Simulation summary

| Formula | System | Method | Remark | Result |
|---|---|---|---|---|
| amorphous GeSe2 | reaction Ge-Se + H2 → Ge-H + H-Se of one molecule with one Ge-Se bond, at one 2.38 Å bond picked as typical, with the attacked Ge bonded to 4 Se, and the leaving Se to 2 Ge at an angle of 80° to the bond | r2SCAN+rVV10 | a learned potential made the glass | ΔZPE of the pre-reaction complex (vs. free molecule + bare glass) 0.02 eV; ZPE correction to ΔE_rxn (relative to the separated gas molecule and glass) 0.14 eV |
| amorphous InGaZnO4 | reaction Ga-O + NH3 → Ga-NH2 + H-O of one molecule with one Ga-O bond, at one 1.85 Å bond picked for a low product, with the attacked Ga bonded to 5 O, and the leaving O to 1 Ga and 2 In at angles of 97° and 150° to the bond | r2SCAN+rVV10 | a learned potential made the glass; other bonds change too; includes a lasting rearrangement of the glass | ΔZPE of the pre-reaction complex (vs. free molecule + bare glass) 0.13 eV |
| Al₂SiO₅ in non-crystalline form | reaction Al-O + HBr → Al-Br + H-O of one molecule with one Al-O bond, one representative bond, d(Al–O) = 1.81 Å, forming ∠Al–O–Al = 110° and 115°, attacked Al bound to 4 O, leaving O to 3 Al | r2SCAN+rVV10 | a learned potential made the glass | ΔZPE of the pre-reaction complex (vs. free molecule + bare glass) 0.07 eV |